Computed values

Task: estimate the r2SCAN result for LaRhNiSi2 [I-4m2].
Answer: average volume per atom 17.0 Å3/atom

Q: What does HSE06 give for a neutral vacancy on the Cr sublattice in Ag2Cr3TaS8 [R-3m] (simulation box of 28 atoms) (remark: doubtful: the moment doesn't fit the electron count, so bands are partly filled on this k-mesh)?
A: The computed widest DOS gap near the Fermi level EF is 0.364 eV, the computed energy gap between occupied and unoccupied states is 0.000 eV, the total spin magnetic moment of the cell is 12.25 μ_B and the largest on-site spin moment is 3.081 μ_B.

Task: estimate the r2SCAN result for Pd8Si2S [C2/m].
Answer: lattice parameter a 14.67 angstrom, cell parameter along the b axis 3.947 angstrom, cell length c 5.821 angstrom, theoretical density 9.706 g/cm^3, average nearest-neighbor distance ⟨dNN⟩ 2.406 angstrom and lattice parameter β (conventional cell) 107.5 °

Q: What does LAK give for BaSr2CaZr2Ti2O12 [R3m] (remark: doubtful: it includes the strain energy of another functional's geometry)?
A: The energy of mixing ΔE_mix (reference states: BaSr3Zr2Ti2O12 and BaCa3Zr2Ti2O12, both in space group R3m) is 0.867 meV per atom.

Q: What does r2SCAN give for CsKLi2TiSe4 [P2]?
A: The formation energy per atom is -1.50 eV/atom.

Task: estimate the SCAN result for Ba3InSb2O9 [P-3m1].
Answer: density of states within about 0.4 eV of the Fermi energy 0.054 states/eV per atom

Task: estimate the r2SCAN result for Ta4N3 [Fmmm].
Answer: average volume per atom 11.8 Å3/atom

Task: estimate the HSE06 result for the (110) surface of Sr2Ca [I4/mmm] (14.5 Å film).
Answer: density of states within about 0.2 eV of the Fermi energy 1.096 states/eV per atom